DFT results

BiRuTaO7 [C2, #5]
functional: r²SCAN+rVV10
maximum magnetic moment on an individual atom: 1.29 Bohr magnetons
magnetisation μ_0M: 0.00 T
magnitude of the spin polarization at the Fermi level: 0.00 %

Mn2Si3O8 [P-4, #81]
functional: r²SCAN
formation energy: -2.65 eV atom⁻¹

Y2Si5 [C2/m, #12]
functional: r²SCAN
formation energy: -0.36 eV atom⁻¹

Mg2Cr2S5 [Cmc21, #36]
functional: r²SCAN+rVV10
atomic volume: 18.2 A^3/atom

Co4H [Pm-3m]
functional: r²SCAN
total magnetic moment per atom: 1.38 μ_B/atom

Mg3Be4As4Se [R-3m, #166]
functional: r²SCAN+rVV10
mass density: 4.09 g/cm³
E_hull (compound itself excluded from the hull): 2 meV/atom
cohesive energy per atom: 3.61 eV atom⁻¹

HfTiCrMn3 [R-3m, #166], u: 5.6, double counting: fixed, bands: pbesol, kelvin: 600
functional: PBEsol+DMFT at 600 K with U = 5.6 eV and a fixed double counting, paramagnetic
DMFT spectral gap in the paramagnetic state: 0.0 eV
m*/m_DFT from DMFT: 1.98
electronic specific heat coefficient γ per formula unit from dynamical mean-field theory: 44.5 mJ/(mol K²)
largest dynamically screened local magnetic moment along a single axis in the paramagnetic phase (DMFT): 0.99 Bohr magnetons
largest instantaneous local magnetic moment along one axis from DMFT: 2.31 Bohr magnetons

Ra2Fe3O6(O2) [I-42m, #121]
functional: HSE06
formation energy: -1.92 eV atom⁻¹

SrTcO3 [Pnma, #62], (121) slab
functional: r²SCAN
surface energy: 1.48 J m-2

Sc2InN2 [Pmmn], no spin
functional: r²SCAN
atomic volume: 14.5 A^3/atom

K4SrCr3O12 [P-3], start: r²SCAN
functional: GW (G0W0@r²SCAN)
calculated energy gap: 6.11 eV

CoSi2P3 [Imm2, #44]
functional: PBEsol with the coupling to phonons
electronic specific heat coefficient γ: 9.55 mJ/(mol K²)

PdGeS3 [Pbam, #55]
functional: HSE06
calculated minimum direct band gap: 2.69 eV

K2Na2VMo3O12 [P4mm, #99], (101) slab
functional: r²SCAN
surface energy: 0.87 J m-2

SrMo8O24 [Pm-3, #200]
functional: r²SCAN
atomic volume: 13.2 A^3/atom

Mn3RuN [Pm-3m, #221]
functional: r²SCAN
atomic volume: 12.1 A^3/atom

NiPd5In2 [P4/mmm]
functional: r²SCAN
atomic volume: 15.5 A^3/atom

SrTa3O4 [Cmmm, #65]
functional: r²SCAN
total magnetic moment per atom: 0.00 μ_B/atom

Sc2BiTe [P63/mmc]
functional: r²SCAN
formation energy: -1.10 eV atom⁻¹

LaCoHf2N4 [Cmcm, #63]
functional: PET-OMat, harmonic, on a structure that the potential relaxed and DFT didn't
lowest zone-center optical phonon frequency (MLIP, imaginary shown as negative): 66 cm⁻¹
ML-potential frequency of the top Gamma-point phonon excluding the LO shift: 645 cm⁻¹
phonon ω_min over cell-doubling q (ML potential, < 0 if imaginary): -11 cm⁻¹
phonon ω_max (MLIP): 648 cm⁻¹

Ni2Pd5Sb [I4/mmm, #139]
functional: r²SCAN
maximum magnetic moment on an individual atom: 1.00 Bohr magnetons
magnetisation μ_0M: 0.00 T
magnitude of the spin polarization at the Fermi level: 0.00 %
energy of the lowest non-ferromagnetic order relative to the ferromagnetic state: -7 meV per magnetic atom

Na11BiSn4O16 [P2, #3]
functional: r²SCAN
ε_elec from r2SCAN: 3.48

CoVWN4 [I-4, #82]
functional: r²SCAN
mass density: 6.38 g/cm³
E_hull (compound itself excluded from the hull): 215 meV/atom
cohesive energy per atom: 5.59 eV atom⁻¹
density of states at the Fermi level: 0.32 per eV per atom

LiGdHfO4 [I-4m2, #119]
functional: r²SCAN
formation energy: -3.29 eV atom⁻¹